Co substituting for Mn in Nb6MnAl (Pm-3) (1 in 4) was studied in r2SCAN+rVV10, where its N(E) within ~0.4 eV of E_F equals 0.723 states/eV per atom.